Computed values

Task: estimate the r2SCAN + harmonic transition-state theory result for S hopping between interstitial positions in niobium trialuminide [I4/mmm, No. 139] (in the fastest direction, nearly isotropic) (remark: not checked against measurements; most of the impurity would be trapped at vacancies, so a measured diffusivity would be lower; reaching this path from the most stable site may cost more).
Answer: log10 of the diffusivity in m²/s (100 °C) -20.3, log10 of the diffusivity in m²/s (400 °C) -14.0, log10 of the diffusivity in m²/s (800 °C) -10.9, activation energy of diffusion (Arrhenius slope at 400 °C) 1.09 eV and log10 of the diffusion prefactor D0 in m²/s (400 °C) -5.8